Calculated properties

Formula & System & Functional & Remark & Transition level below conduction band (0/-2) [eV] \\
\hline
interstitial O in amorphous InGaZnO4 & at a site where it rests at charge 0 as a peroxide ion, with O bonded to Ga at 1.96 Å, Zn at 2.07 Å, In at 2.38 Å, and O bonded to Ga at 2.05 Å, Ga at 2.12 Å, In at 2.38 Å & DFT-r2SCAN & a learned potential made the glass; not checked against measurements, and a related check on crystals missed; the RPA puts such levels lower in energy; one site in one model; includes a lasting rearrangement of the glass & 0.92 \\